Crystal	Space group	Case	Functional	Result
monoclinic Sr$_5$P$_8$	C2/m	-	strained cells' levels (r²SCAN, without spin-orbit coupling)	electron deformation potential 2.6 eV
Al2GeS	I-42d	-	r²SCAN+rVV10	ΔE$_f$ -0.50 eV per atom
monoclinic Zr$_{10}$C$_9$	C2/c	-	r²SCAN	average interband ε$_2$ from 800 to 2500 nm 25.0; average 700–1350 nm optical absorption per particle volume for a small spherical nanoparticle in water 6.3 μm² per μm³; average 400–700 nm optical absorption per particle volume for a small spherical nanoparticle in water 15.2 μm² per μm³
hexagonal Ra$_3$Co(CN)$_3$	P6$_3$/m	-	r²SCAN	r2SCAN phonon thermal conductivity in the a direction at 300 K from Boltzmann transport theory 2.14 W m⁻¹ K⁻¹; b-axis lattice thermal conductivity at 300 K from the Boltzmann transport equation with r2SCAN 2.14 W m⁻¹ K⁻¹; lattice thermal conductivity κ$_L$ in the c direction at 300 K from the phonon BTE with the r2SCAN functional 4.07 W m⁻¹ K⁻¹; mean free path above which phonons carry half of the heat at 300 K (Boltzmann transport, r²SCAN) 50.8 nm; isotope-pure κ$_{ph}$ at T = 300 K, averaged over directions (BTE, r2SCAN) 2.79 W m⁻¹ K⁻¹; 4-phonon to total scattering rate ratio for heat-carrying modes (phonon BTE, r2SCAN, 300 K) 15.0 %
orthorhombic NaAlP$_2$S$_6$	Fdd2	-	DD-RSH-CAM	theoretical lowest direct band-to-band transition energy minus band gap in DD-RSH-CAM 0.06 eV
hexagonal AgCd$_7$	P$\bar{6}$m2	-	GGA-PBEsol	modulus of rigidity (G) 26 GPa; Young's modulus E 69 GPa
tetragonal Li$_2$Cu$_3$	I4/mmm	-	Meep, on r²SCAN	extinction ratio of the wire grid at 193 nm 1.0 dB; WGP transmission T (λ = 193 nm) 15 %
cubic TaRu$_3$	Pm$\bar{3}$m	-	r²SCAN	√⟨v_F²⟩ 5.96 10⁵ m/s; a-axis plasma frequency 7.90 eV; ω$_p$,b 7.90 eV; plasma frequency along the c axis 7.90 eV
hexagonal LiBa$_2$Cu	P6$_3$/mmc	-	vdW-DF3-opt2	ΔE$_f$ -0.02 eV per atom
orthorhombic MgSnN$_2$ (magnesium tin nitride)	Pna2$_1$	temperature: 300, mass of: Sn, mass: 28.1	Boltzmann equation in PET-MAD, on a structure that the potential relaxed and DFT didn't, with Sn's mass set to 28.1	mean phonon thermal conductivity at 300 K from ML-potential Boltzmann transport with mass substitution on one element 84.91 W m⁻¹ K⁻¹; phonon thermal conductivity κ$_{ph}$ in the best heat-conducting direction at 300 K with the mass of one atomic species altered (Boltzmann transport, machine learning interatomic potential) 91.00 W m⁻¹ K⁻¹; smallest principal value of the MLIP-based BTE lattice thermal conductivity tensor at 300 K with the mass of one element artificially altered 76.18 W m⁻¹ K⁻¹; ratio of maximum to minimum directional lattice thermal conductivity at 300 K from the Boltzmann transport equation with a machine learning potential and a modified atomic mass for one element 1.19; average isotopically pure lattice thermal conductivity at 300 K (BTE, machine-learning potential, atomic mass of one element changed) 92.18 W m⁻¹ K⁻¹; MLIP-BTE average phonon linewidth normalized by frequency at 300 K with mass substitution on one element 0.34 %
monoclinic CuMgInTe$_3$	Cc	-	HSE	ΔE$_f$ -0.61 eV per atom
rhombohedral Y$_3$Cu$_2$Al$_7$	R$\bar{3}$m	-	r²SCAN, from the optical spectrum	ħω_p (Drude) 3.82 eV